Computed values

1. Na3SbO4 (P2/c): r2SCAN+SOC spin-splitting energy ΔE (VB) 0.00 meV, spin-splitting coefficient α_VB 0.00 eV Å, spin-orbit-induced spin splitting in the conduction band 0.00 meV, conduction-band spin-splitting coefficient α 0.00 eV Å